Computed values

RhGeTe in Pbca, orthorhombic, F_Te, in the growth that favours it most by r2SCAN with HSE06 band edges (remark: further charges may be stable) → formation energy in the +1 charge state with the Fermi level at the valence band maximum 1.37 eV, formation energy in the 0 charge state with the Fermi level at the valence band maximum 2.02 eV
monoclinic HfO2 in P21/c, monoclinic, Nb_Hf-N_O complex by DFT-HSE06 → (3+/0) transition level above the valence band 1.34 eV, (3+/0) transition level below the conduction band 4.34 eV, (0/−) acceptor level above the valence band 4.32 eV, (0/−) acceptor level below the conduction band 1.37 eV, (−/2−) double acceptor level above the valence band 4.89 eV, (−/2−) double acceptor level below the conduction band 0.80 eV
4H-SiC, Cu hopping between interstitial positions, singly positive by RPA+ on HSE06's orbitals (remark: this method missed its lab check) → migration energy for three-dimensional diffusion 1.66 eV
Sr2(NO3)(OH)3 in P-62m, interstitial O by r2SCAN with HSE06 band edges → zero-phonon transition energy for hole capture by the q = -2 defect 3.12 eV, E_rel (h⁺ capture at q = -2) 1.05 eV, mean phonon energy of the q → q + 1 hole-capture transition with q = -2 110 meV, Huang–Rhys factor (lower bound) for hole capture in the -2 charge state 9.5, classical activation energy for non-radiative capture of a hole by the defect with charge -2 1.03 eV, emission peak energy for radiative hole capture in charge state -2 2.08 eV
ε-Bi2O3 in Pccn, (010) surface, ending in O over Bi, from the bulk band edges by DFT-HSE06 → E_vac − E_CBM 3.90 eV
Sr2Ge3O8(110) slab in C2/m, monoclinic, O termination above O and SrGe, from the bulk band edges by DFT-r2SCAN → E_vac − E_VBM 6.45 eV
NiSrF6 in R-3m, rhombohedral, O_F by DFT-HSE06 → (+/0) donor level above the valence band 1.19 eV, (+/0) donor level below the conduction band 2.75 eV
Ga2Cu2TeS3(11-1) slab in C2, monoclinic, CuGaTeS termination above Cu, from the bulk band edges by DFT-r2SCAN → E_vac − E_CBM 4.03 eV
Y5AlTe4 in I4/m, (100) surface, ending in half a plane of YTe over Te by r2SCAN+rVV10 → workfunction 2.97 eV
A15 IrV3, Ir/V site exchange, charge: 0 by DFT-r2SCAN → close anti-site pair energy 1.54 eV
Pb2O3 in P21/c, monoclinic, V_O, site 4e at 0.37 0.13 0.76 by r2SCAN with HSE06 band edges (remark: further charges may be stable) → (0/2−) transition level above the valence band 1.82 eV, (0/2−) transition level below the conduction band 0.17 eV
C4H8CaO10P2 in P2/c, monoclinic by r2SCAN+rVV10 → monolayer EA 2.17 eV, geometric thickness of one layer (without vdW radii) 10.77 Å, bulk layer spacing d 12.34 Å, d_min (interlayer, atom to atom) 1.63 Å
BaIr2Si2 in P21/c, dilute Ga solute by DFT-r2SCAN (remark: it replaces Si; with a chemical potential of -1.85 eV for the replaced atom) → solution energy relative to the elemental solute -1.08 eV
Ga5Bi3O12 in Ia-3d, cubic, Sn_Bi by DFT-HSE06 → (+/−) transition level above the valence band 2.34 eV, (+/−) transition level below the conduction band 2.07 eV
RhO2(100) slab in P42/mnm, tetragonal, O termination above Rh by DFT-r2SCAN → displacement of surface oxygen atoms away from the middle of the slab 0.02 Å
BaTe4O9 in C2/c, monoclinic, Te_i, in the growth that favours it most by r2SCAN with HSE06 band edges (remark: further charges may be stable) → formation energy in the -2 charge state with the Fermi level at the valence band maximum 8.15 eV, formation energy in the -3 charge state with the Fermi level at the valence band maximum 12.09 eV, formation energy in the -4 charge state with the Fermi level at the valence band maximum 15.27 eV